{"formula": "amorphous 1:3:6 indium-gallium-zinc oxide", "case": "Ga atom (with a share of the trapped electrons; neighbours O at 1.86, 1.90 and 1.98 Å; nearest metal Ga at 2.43 Å; 1.47 Å from the defect) at an O vacancy (charge 0; the missing O was bonded to 2 Ga and 1 Zn; nearest metals Ga at 1.5 Å, Ga at 1.6 Å, Zn at 2.4 Å, Ga at 3.3 Å and Zn at 3.5 Å)", "xc": "HSE06 ΔSCF on r²SCAN geometries", "remark": "not checked against measurements; a learned potential made the glass", "ΔEB(Ga 2p) with respect to the pristine-film Ga average [eV]": -0.10}
{"formula": "vanadium aluminum carbide (V2AlC)", "sg": "P63/mmc", "case": "Bi_C defect", "xc": "PBEsol on r²SCAN geometries", "remark": "not checked against measurements", "solution energy of Bi relative to bulk Bi and diamond [eV]": 10.23}
{"formula": "gaseous AlH(NCO)", "case": "name: hydrido(isocyanato)aluminium", "xc": "binary-encounter-Bethe (BEB) theory on G0W0 levels//ωB97X-D3(BJ)", "remark": "not checked against measurements", "total electron ionization cross section at 10 eV [Å²]": 0.221, "total electron ionization cross section at 12 eV [Å²]": 0.568, "total electron ionization cross section at 15 eV [Å²]": 1.54, "total electron ionization cross section at 20 eV [Å²]": 3.34, "total electron ionization cross section at 30 eV [Å²]": 5.85, "total electron ionization cross section at 50 eV [Å²]": 7.82}
{"formula": "amorphous oxide of Ga and Zn in the atomic ratio 1:1", "case": "metal with a share of the trapped electrons at an O vacancy holding one H (charge -1; with two electrons trapped on metals)", "xc": "LAK ΔSCF on r²SCAN geometries", "remark": "not checked against measurements; a learned potential made the glass; without the cell's charged background, about 0.2 eV higher per unit of positive charge; some sites may ionize in a larger cell; some sites aren't minima in HSE06; some sites include a lasting rearrangement of the glass", "Zn 2p XPS binding-energy shift from the element's average in the defect-free film (mean over 23 Zn-occupied sites) [eV]": -0.12, "min. ΔBE(Zn 2p) (23 Zn sites, vs. mean Zn BE of the defect-free film) [eV]": -0.72, "Zn 2p chemical shift with respect to the average Zn 2p binding energy in the defect-free film, highest of 23 sites where that atom is zinc [eV]": 0.59, "mean Zn 2p core-level binding-energy shift over the 4 sites bonded to 2 O (relative to the Zn mean in the defect-free film) [eV]": 0.30, "mean Zn 2p core-level binding-energy shift over the 18 sites bonded to 3 O (relative to the Zn mean in the defect-free film) [eV]": -0.21}
{"formula": "amorphous In-Ga-Zn oxide (In:Ga:Zn = 2:3:1)", "case": "O atom (neighbours Ga at 1.94 Å (which has 5 O), Ga at 2.06 Å (5 O), In at 2.23 Å (5 O), In at 2.37 Å (6 O)), defect-free, quenched sample 8, 1 eV broadening, energy scale calibrated to ZnO's measured peak", "xc": "LAK with a full core hole on r²SCAN geometries", "remark": "such values missed their lab check; a learned potential made the glass", "X-ray absorption onset E_onset at the O K edge (0.25 Mb criterion) [eV]": 532.09, "centroid energy of the O K-edge absorption spectrum between 528 and 548 eV [eV]": 538.49, "position of the 1st of 2 absorption peaks at the O K edge [eV]": 533.8, "hν at the 2nd of 2 O K-edge absorption maxima [eV]": 540.8}
{"formula": "h-boron nitride", "sg": "P63/mmc", "case": "Si_B-V_N associate, at the measured lattice, charge -1, spin 1/2, about C2 symmetry, nucleus: B with 3 N at 1.42 to 1.44 Å, 2.68 Å from the atom with the most spin, mean of 2 alike", "xc": "DD-PBE0 on HSE06 geometries", "a_iso(¹¹B) [MHz]": 1.58, "¹¹B anisotropic hyperfine constant b (A∥ = a + 2b) [MHz]": 1.03, "¹¹B nuclear quadrupole coupling eQV_zz/h [MHz]": 3.76, "N↑ − N↓ in the atom's Voronoi cell [electrons]": 0.015}
{"formula": "beta-gallium oxide", "case": "Fe_Ga defect, Ga octahedral site, q=+1, 2 unpaired spins, no phonon scattering by free carriers, 1E20 cm-3", "xc": "r²SCAN + T-matrix and Boltzmann transport", "remark": "this method missed its lab check on dopants that give free carriers; the defect's scattering is probably a little low; leaves out scattering by the defect's spin or reorientation; the change in the bonds probably reaches beyond the atoms calculated; the longest shear waves are probably too slow", "⟨τph-def⁻¹⟩ at 1 THz [ns⁻¹]": 0.080}
{"formula": "F diffusion in bulk W", "xc": "r2SCAN", "remark": "this method missed its lab check", "relative stability of substitutional F (energy above the lowest-energy F state there) [eV]": 0.00, "energy of F in the interstitial position above its ground-state configuration there [eV]": 0.59}
{"formula": "fluorinated α-Al2O3(0001), with 10.2 F per nm²", "case": "ligand transfer F* + GeCl4 → Cl* + GeFCl3, which hands Cl to a top Al atom (originally bonded to 2 O and 2 F), 1.37 nm² cell", "xc": "ωB97M-V//r²SCAN+rVV10", "remark": "r2SCAN+rVV10 missed its lab check on barriers; a more strongly bound state lies off this path; the starting site has a lower form", "overall activation energy with desorption included, taken as the largest climb from any state to a later one [eV]": 0.74}
{"formula": "gaseous Ga(OH)(Me-amd)2", "case": "name: bis(N,N'-dimethylacetamidinato)(hydroxo)gallium", "xc": "ωB97M-V//ωB97X-D3(BJ)", "remark": "not checked against measurements; the ion is at best metastable; a dipole-bound anion wouldn't show in this basis", "electron affinity (adiabatic, anion rearranged) [eV]": -0.09}
{"formula": "clean β-Si3N4(0001) surface", "case": "F atom (in BF2; bonded to B) of reacted BF3 (split into BF2 (on N and Si) and F (on Si)), 0.67 nm⁻² coverage", "xc": "PBEsol ΔSCF on r²SCAN+rVV10 geometries", "remark": "its lab check passed, but had no case like this; the surface is metastable, as it has a lower form; other products may be lower", "EB(F 1s) (adsorbate-free surface E_vac = 0, calibrated to one experimental line) [eV]": 693.71}
{"formula": "gas-phase silylation Ir(acac)3 + SiH4 → Ir(SiH3)(acac)2 + Hacac", "case": "Hacac: acetylacetone (enol), acac: acetylacetonate", "xc": "transition-state theory with Eckart tunneling on ωB97M-V//ωB97X-D3(BJ)", "remark": "not checked against measurements; part of the path wasn't followed, so the barrier may be higher", "log₁₀ of the second-order rate constant (cm³ molecule⁻¹ s⁻¹) in the infinite-pressure limit at 100 °C": -25.3, "log₁₀ of the second-order rate constant (cm³ molecule⁻¹ s⁻¹) in the infinite-pressure limit at 200 °C": -22.6, "log₁₀ of the second-order rate constant (cm³ molecule⁻¹ s⁻¹) in the infinite-pressure limit at 300 °C": -20.8, "log₁₀ of the second-order rate constant (cm³ molecule⁻¹ s⁻¹) in the infinite-pressure limit at 400 °C": -19.5}
{"formula": "borosilicate glass (BSG) with 4 B atoms per 15 Si atoms (Si30B8O72 cell)", "case": "reaction Si-O + NH3 → Si-NH2 + H-O of one molecule with one Si-O bond, cleavage of one 1.62 Å bond chosen for a low-lying transition state, between an attacked Si bonded to 4 O and a leaving O bonded to 1 B and 1 Si with a bond angle of 126°", "xc": "r²SCAN+rVV10", "remark": "not checked against measurements; the glass is a bond-switching model", "encounter complex energy relative to the infinitely separated molecule and glass [eV]": -0.26}
{"formula": "reactant complex of the gas-phase abstraction Rh(EtCp)(cod) + H → Rh(cyclo[CH2CH2CHCHCH2CHCHCH])(EtCp) + H2", "case": "doublet; cod: 1,5-cyclooctadiene", "xc": "r²SCAN-D4//ωB97X-D3(BJ)", "remark": "not checked against measurements", "ΔH(298 K) relative to separated reactants [kJ/mol]": -1.3}
{"formula": "amorphous 5:1:6 indium-gallium-zinc oxide", "case": "Zn atom (neighbours O at 1.95, 1.98 and 1.99 Å; H at 1.74 Å; nearest metal Zn at 2.75 Å; 1.74 Å from the defect) at an O vacancy holding one H (charge +1; as H on metal; the missing O was bonded to 3 In and 1 Zn; nearest metals Zn at 2.0 Å, In at 2.3 Å, In at 2.4 Å, In at 2.8 Å and In at 2.8 Å)", "xc": "r2SCAN", "remark": "not checked against measurements; a learned potential made the glass; without the cell's charged background, about 0.2 eV higher per unit of positive charge; with the core hole its sign may differ", "initial-state chemical shift of the Zn 1s binding energy from its mean in the defect-free film [eV]": 0.77, "ΔEB(Zn 1s, initial state) with respect to the same site in the defect-free cell [eV]": 0.52}
{"formula": "interstitially incorporated Au in amorphous Si3N4", "case": "net charge +1, mean of the cells", "xc": "r2SCAN", "remark": "a learned potential made the glass", "Bader atomic charge of Au at the TS of the hop [e]": 0.12, "total spin magnetic moment at the top of the migration barrier [μB]": 0.0, "dNN(Au) at the migration transition state [Å]": 2.16, "E_strain of the glass (transition state of migration) [eV]": 1.71}
{"formula": "pristine (-111) facet of m-HfO2", "case": "C atom (bonded to O and Co, and to O of the surface) of intact adsorbed dicobalt hexacarbonyl tert-butylacetylene, 0.76 nm⁻² coverage", "xc": "r²SCAN ΔSCF on r²SCAN+rVV10 geometries", "remark": "not checked against measurements; at best metastable, as a reacted form is lower; less sure, as electrons probably drifted into a level that the hole pulls down", "core-level C 1s binding-energy shift (relative to C bonded to O and Co in gaseous CCTBA, a mean over 6 such atoms) [eV]": -0.95, "final-state (screening) part of the C 1s shift (relative to C bonded to O and Co in gaseous CCTBA, a mean over 6 such atoms) [eV]": -1.30}
{"formula": "low-density amorphous InGaZnO4 (5.53 g/cm³)", "case": "O atom (bonded to 2 In and 1 Zn; 2.82 Å from the defect) at an O vacancy with one H 2.6 Å away (charge -1; as H on metal; the missing O was bonded to 2 In and 1 Zn; the metals nearest to the vacant site are In at 1.5 Å, In at 1.9 Å, Zn at 3.3 Å, Zn at 3.4 Å and Zn at 3.5 Å)", "xc": "HSE06 on r²SCAN geometries", "remark": "such values missed their lab check; a learned potential made the glass; the structure isn't a minimum in HSE06; metals trap two of the electrons, and in HSE06 such forms are almost never as stable as charge +1", "NQCC C_Q for ¹⁷O [MHz]": 3.59}
{"formula": "amorphous oxide of In and Zn in the atomic ratio 1:5", "case": "Zn atom (bonded to 4 O; 2.61 Å from the defect) at an O vacancy holding two H (charge 0; as two H on metals; the missing O was bonded to 2 In and 2 Zn; nearest metals Zn at 2.1 Å, Zn at 2.1 Å, In at 2.2 Å, In at 2.8 Å and Zn at 3.2 Å)", "xc": "r2SCAN", "remark": "not checked against measurements; a learned potential made the glass; with the core hole its sign may differ", "initial-state chemical shift of the Zn 1s binding energy from its mean in the defect-free film [eV]": -0.52, "ΔEB(Zn 1s, initial state) with respect to the same site in the defect-free cell [eV]": -0.19}
{"formula": "gaseous Co(CO)2(NO)(PMe3)", "case": "name: dicarbonyl(nitrosyl)(trimethylphosphine)cobalt", "xc": "ωB97M-V//ωB97X-D3(BJ)", "remark": "spin-contaminated", "contribution of cobalt 3d atomic orbitals to the molecular orbital holding the excess electron in the relaxed anion [%]": 52, "contribution of carbon 2p atomic orbitals to the molecular orbital holding the excess electron in the relaxed anion [%]": 13, "contribution of nitrogen 2p atomic orbitals to the molecular orbital holding the excess electron in the relaxed anion [%]": 13, "contribution of oxygen 2p atomic orbitals to the molecular orbital holding the excess electron in the relaxed anion [%]": 11, "root-mean-square (RMS) radius of the orbital occupied by the extra electron in the geometry-optimized anion [Å]": 1.7}
{"formula": "amorphous 1:2:1 indium-gallium-zinc oxide", "case": "O atom (neighbours Ga at 1.91 Å (which has 3 O), In at 2.09 Å (6 O), In at 2.10 Å (6 O); 3.18 Å from the defect) at an O vacancy (charge 0; the missing O was bonded to 1 In and 2 Ga; nearest metals Ga at 1.5 Å, Ga at 1.8 Å, In at 2.9 Å, In at 2.9 Å and Zn at 3.2 Å), 1 eV broadening, energies calibrated against the measured ZnO peak", "xc": "r²SCAN with a full core hole", "remark": "not checked against measurements; a learned potential made the glass", "O K-edge XANES peak height (absolute cross section, peak 1 of 2) [Mb]": 0.87, "peak absorption cross section at the oxygen K edge (2nd peak out of 2) [Mb]": 0.79}
{"formula": "pristine C54 TiSi2(001)", "case": "I atom (bonded to Ti of the surface; one of 4 alike) of reacted SiI4 (split into Si (on Si and Ti) and 4 × I (on Ti)), 0.64 nm⁻² coverage", "xc": "r²SCAN ΔSCF on r²SCAN+rVV10 geometries", "remark": "its lab check passed, but had no case like this; the thin slab distorts; the surface is metastable, as it has a lower form; other products may be lower", "EB(I 3d5/2) (EF = 0, calibrated to one experimental line) [eV]": 618.74}
{"formula": "reaction Rh(cod)(Cp)* → Rh(cyclo[CH2CH2CHCHCH2CHCHCH])(Cp)* + H* on Rh(111) precovered with 7.6 O per nm²", "case": "1.57 nm² cell, cod: 1,5-cyclooctadiene", "xc": "optB88-vdW//rev-vdW-DF2", "remark": "the same calculation in rev-vdW-DF2 missed its lab check on clean surfaces' barriers; the layer rearranges into a higher form than its reference, and a lower one may exist; the layer has a lower arrangement that the search missed; the search may have missed a lower arrangement of the layer", "activation energy from the adsorbed reactant [eV]": 0.89}
{"formula": "F-covered Cu(100) at a coverage of 1.0 F atoms/nm², starting from the clean surface", "case": "simulation cell with a 1.01 nm² cross-section parallel to the surface", "xc": "r²SCAN+rVV10", "mean net atomic charge (Bader) of added F with 2 Cu neighbours [e]": -0.72, "average F–Cu bond length of added F bonded to 2 Cu [Å]": 1.947}
{"formula": "Rh_2 supported on non-terminated Si(100) with a p(2×2) buckled-dimer structure", "case": "lowest-energy structure found, surface reactions included", "xc": "r²SCAN+rVV10", "remark": "this method missed its lab check; an atom lies within the surface; the lowest form lies wholly beneath the top layer; it reacts with the surface, and a lower structure may well be missing", "island binding energy per atom with respect to well-separated adatoms (> 0 if bound) [eV]": 0.42, "E_form per atom (vs. bulk metal) [eV]": 0.05}
{"formula": "HZO (HfZrO4)", "sg": "Pc", "case": "Al_Zr-Ti_Hf associate, polar orthorhombic phase, Hf and Zr in alternate (001) planes, charge -2, spin 1/2, about C1 symmetry, nucleus: Hf with 7 O at 2.02 to 2.31 Å, 3.78 Å from the atom with the most spin", "xc": "PBEsol on HSE06 geometries", "N↑ − N↓ in the atom's Voronoi cell [electrons]": 0.004}
{"formula": "the aqueous conversion of [Cu(C8H4O4)(H2O)2]⁻ (T-shaped, singlet, ligand bound by 1 carboxyl O) to [Cu(C8H4O4)(H2O)3]⁻ (tetrahedral, singlet, ligand bound by 1 carboxyl O)", "case": "balanced by liquid water; ligand, in any protonation state: phthalate", "xc": "LC-ωPBE-D3(BJ)/SMD//B3LYP-D4 with no outer waters", "remark": "not checked against measurements", "standard ΔG at 25 °C [kJ/mol]": 4.1}
{"formula": "amorphous 2:1:1 indium-gallium-zinc oxide", "case": "O atom (bonded to 2 In, 1 Ga and 1 Zn at 1.97 to 2.23 Å), no defects, quench #8", "xc": "LAK on r²SCAN geometries", "remark": "such values missed their lab check; a learned potential made the glass", "NQCC C_Q for ¹⁷O [MHz]": 1.53}
{"formula": "amorphous oxide of Ga and Zn in the atomic ratio 1:2", "case": "O atom (bonded to 1 Ga and 3 Zn; 3.41 Å from the defect) at an O vacancy (charge 0; the missing O was bonded to 2 Ga and 1 Zn; nearest metals Zn at 1.5 Å, Ga at 1.9 Å, Ga at 2.4 Å, Ga at 2.9 Å and Zn at 3.2 Å)", "xc": "r2SCAN", "remark": "not checked against measurements; a learned potential made the glass; includes a lasting rearrangement of the glass; with the core hole its sign may differ", "initial-state chemical shift of the O 1s binding energy from its mean in the defect-free film [eV]": 0.01, "ΔEB(O 1s, initial state) with respect to the same site in the defect-free cell [eV]": 0.08}
{"formula": "bulk AlSb (F-43m) in which Ge substitutes for 6.25% of the Al (N_Ge = 1.1×10²¹ cm⁻³)", "case": "periodic dopant array, charge state q = 0, cell fixed to the undoped r2SCAN+rVV10 lattice, no SOC", "xc": "TASK on r²SCAN geometries", "remark": "not checked against measurements; one dopant per cell can't show mixed charge states", "host-band free-carrier count per dopant": 0.00}
{"formula": "breaking of the Si-C bond in a cluster model of SiC or SiCO, SiF3-CH2CH2SiH3, through acid hydrolysis with H3O⁺ in water", "case": "associative pathway, 3 additional explicit waters, etchant concentration 1 mol/L", "xc": "r²SCAN-D4/SMD//B3LYP-D4", "remark": "this method missed its lab check; the change with temperature is unreliable; probably too high, as the hydronium must stay beside the bond", "log10 of the Eyring rate constant per bond (s⁻¹) at 80 °C and 1 M etchant": -12.8, "log10 of the Eyring rate constant per bond (s⁻¹) at 160 °C and 1 M etchant": -10.1}
{"formula": "reactant complex of the protolysis reaction SnCl2 + HN(CH3)2 → Sn(N(CH3)2)Cl + HCl in the gas phase", "case": "S = 0", "xc": "ωB97X-D3(BJ)", "H-Cl bond distance (bond that forms during the reaction) [Å]": 2.98, "H-Cl Mayer bond order (bond formed by the reaction)": 0.00}